Calculated properties

## half-Heusler ZrIrAs
a learned potential, at 300 K with vibrations, on a structure that the potential relaxed and DFT didn't results
finite-temperature volume V at 300 K (MLIP, vibrations included): 18.92 Å³/atom

## TiRh2Cu (space group P4/mmm)
a learned potential, at 300 K with vibrations, on a structure that the potential relaxed and DFT didn't results
finite-temperature volume V at 300 K (MLIP, vibrations included): 13.50 Å³/atom